r²SCAN+rVV10 run on amorphous SiO2 with 4.1 OH per nm², reaction O-H* + TaCl5 → O-TaCl4* + HCl, 1.45 nm² cell (remark: this method missed its lab check on barriers; a lower path may exist; one patch of a glass that a learned potential made; the saddle may be that of another motion; the slab has a lower form) finished: activation energy Ea referenced to the adsorbed state = 0.80 eV, apparent barrier (transition state vs. separated reactants) = -0.42 eV